| crystal | space group | case | theory | remark | result |
|---|---|---|---|---|---|
| Pu2SOF2 | P-4m2 | - | HSE06 | doubtful: the result may have an error that comes from the set-up or the analysis | largest on-site spin moment 4.567 Bohr magnetons |
| Sr2Au3Ga6(10-10) | P-62m | 20.3 Å slab | HISS | - | theoretical band gap 0.00 eV |
| RuCuAl3(110) | I4mm | 6.6 Å slab | LDA | - | work function Φ 4.62 eV |
| Y3RuIn3Ge2(10-10) | P-62m | 6.3 Å slab | r²SCAN | - | theoretical band gap 0.00 eV |